DFT results

Crystal  Symmetry  Theory  Result
Sr2Zn2AsP2  C2/m  r2SCAN meta-GGA  average volume of strontium atoms by Bader partitioning 18.9 Å3; average volume of zinc atoms by Bader partitioning 14.9 Å3; average volume of arsenic atoms by Bader partitioning 32.0 Å3; average volume of phosphorus atoms by Bader partitioning 29.5 Å3
ClHgO$_{4}$Re  C2/m, no. 12  r2SCAN+rVV10  average volume of mercury atoms by Bader partitioning 21.3 Å3; average volume of rhenium atoms by Bader partitioning 11.6 Å3; average volume of oxygen atoms by Bader partitioning 16.4 Å3; average volume of chlorine atoms by Bader partitioning 31.6 Å3
GeLa$_{3}$LiS$_{7}$  P6$_{3}$, no. 173  r2SCAN meta-GGA  average volume of lithium atoms by Bader partitioning 3.5 Å3; average volume of lanthanum atoms by Bader partitioning 20.8 Å3; average volume of germanium atoms by Bader partitioning 12.1 Å3; average volume of sulfur atoms by Bader partitioning 28.0 Å3
C$_{3}$Ca$_{2}$  Fdd2, no. 43  r2SCAN meta-GGA  average volume of calcium atoms by Bader partitioning 14.1 Å3; average volume of carbon atoms by Bader partitioning 17.4 Å3
TiRu3P2  Pmc21  r2SCAN meta-GGA  average volume of titanium atoms by Bader partitioning 9.5 Å3; average volume of ruthenium atoms by Bader partitioning 14.8 Å3; average volume of phosphorus atoms by Bader partitioning 13.3 Å3
AgBr$_{6}$I$_{2}$Li  P$\bar{1}$, no. 2  r2SCAN+rVV10  average volume of lithium atoms by Bader partitioning 3.9 Å3; average volume of silver atoms by Bader partitioning 18.4 Å3; average volume of iodine atoms by Bader partitioning 38.8 Å3; average volume of bromine atoms by Bader partitioning 34.6 Å3
C14H12B2F8N2O2  P21/c  r2SCAN+rVV10  average volume of carbon atoms by Bader partitioning 9.1 Å3; average volume of hydrogen atoms by Bader partitioning 5.4 Å3; average volume of boron atoms by Bader partitioning 1.0 Å3; average volume of oxygen atoms by Bader partitioning 17.1 Å3; average volume of nitrogen atoms by Bader partitioning 10.9 Å3; average volume of fluorine atoms by Bader partitioning 16.0 Å3
Al$_{2}$Cu$_{9}$Nd  I4$_{1}$/amd, no. 141  r2SCAN meta-GGA  average volume of neodymium atoms by Bader partitioning 19.0 Å3; average volume of copper atoms by Bader partitioning 14.7 Å3; average volume of aluminum atoms by Bader partitioning 7.5 Å3
NiO$_{4}$Te  Imma, no. 74  r2SCAN+U+rVV10  average volume of nickel atoms by Bader partitioning 10.3 Å3; average volume of tellurium atoms by Bader partitioning 9.0 Å3; average volume of oxygen atoms by Bader partitioning 13.6 Å3
Ag$_{3}$Ca$_{2}$GaGe$_{4}$  P$\bar{4}$m2, no. 115  r2SCAN meta-GGA  average volume of calcium atoms by Bader partitioning 14.7 Å3; average volume of silver atoms by Bader partitioning 22.1 Å3; average volume of gallium atoms by Bader partitioning 17.9 Å3; average volume of germanium atoms by Bader partitioning 22.6 Å3
OSbSc$_{4}$Sn  Cmcm, no. 63  r2SCAN meta-GGA  average volume of scandium atoms by Bader partitioning 12.4 Å3; average volume of tin atoms by Bader partitioning 39.5 Å3; average volume of antimony atoms by Bader partitioning 39.1 Å3; average volume of oxygen atoms by Bader partitioning 12.6 Å3
CePt3  Pm-3m  r2SCAN meta-GGA  average volume of cerium atoms by Bader partitioning 15.7 Å3; average volume of platinum atoms by Bader partitioning 18.5 Å3
Co$_{3}$Sr$_{2}$  P$\bar{3}$m1, no. 164  r2SCAN+rVV10  average volume of strontium atoms by Bader partitioning 31.5 Å3; average volume of cobalt atoms by Bader partitioning 18.8 Å3
Al$_{2}$CaO$_{6}$Si  P2/c, no. 13  r2SCAN meta-GGA  average volume of calcium atoms by Bader partitioning 11.3 Å3; average volume of aluminum atoms by Bader partitioning 3.4 Å3; average volume of silicon atoms by Bader partitioning 2.7 Å3; average volume of oxygen atoms by Bader partitioning 14.1 Å3
AgAu5Si  P4/mmm  r2SCAN meta-GGA  average volume of silver atoms by Bader partitioning 15.6 Å3; average volume of gold atoms by Bader partitioning 19.5 Å3; average volume of silicon atoms by Bader partitioning 10.4 Å3
Pm2TeS2  P-3m1  r2SCAN+rVV10  average volume of promethium atoms by Bader partitioning 19.4 Å3; average volume of tellurium atoms by Bader partitioning 43.7 Å3; average volume of sulfur atoms by Bader partitioning 29.2 Å3
Ba$_{2}$Np$_{2}$O$_{7}$  Imma, no. 74  r2SCAN+U  average volume of barium atoms by Bader partitioning 24.5 Å3; average volume of neptunium atoms by Bader partitioning 15.5 Å3; average volume of oxygen atoms by Bader partitioning 15.5 Å3
NS$_{3}$Ti$_{3}$  P2$_{1}$/m, no. 11  r2SCAN meta-GGA  average volume of titanium atoms by Bader partitioning 8.9 Å3; average volume of nitrogen atoms by Bader partitioning 12.4 Å3; average volume of sulfur atoms by Bader partitioning 22.1 Å3
MgAu2Ga  P63/mmc  r2SCAN meta-GGA  average volume of magnesium atoms by Bader partitioning 6.2 Å3; average volume of gold atoms by Bader partitioning 25.5 Å3; average volume of gallium atoms by Bader partitioning 15.2 Å3
Ba$_{2}$Cu$_{2}$Si  R$\bar{3}$m, no. 166  r2SCAN+rVV10  average volume of barium atoms by Bader partitioning 41.2 Å3; average volume of copper atoms by Bader partitioning 16.5 Å3; average volume of silicon atoms by Bader partitioning 21.4 Å3
LaZrS3  Cmcm  r2SCAN meta-GGA  average volume of lanthanum atoms by Bader partitioning 20.4 Å3; average volume of zirconium atoms by Bader partitioning 13.3 Å3; average volume of sulfur atoms by Bader partitioning 25.8 Å3
C$_{13}$H$_{10}$I$_{2}$N$_{2}$O  C2/c, no. 15  r2SCAN+rVV10  average volume of carbon atoms by Bader partitioning 10.1 Å3; average volume of hydrogen atoms by Bader partitioning 5.5 Å3; average volume of oxygen atoms by Bader partitioning 15.9 Å3; average volume of nitrogen atoms by Bader partitioning 14.2 Å3; average volume of iodine atoms by Bader partitioning 45.2 Å3
BaF$_{6}$HgPd  C2, no. 5  r2SCAN meta-GGA  average volume of barium atoms by Bader partitioning 24.8 Å3; average volume of mercury atoms by Bader partitioning 19.5 Å3; average volume of palladium atoms by Bader partitioning 14.7 Å3; average volume of fluorine atoms by Bader partitioning 15.0 Å3
Ba$_{3}$Ge$_{2}$In$_{2}$  Immm, no. 71  r2SCAN meta-GGA  average volume of barium atoms by Bader partitioning 32.0 Å3; average volume of indium atoms by Bader partitioning 32.6 Å3; average volume of germanium atoms by Bader partitioning 40.7 Å3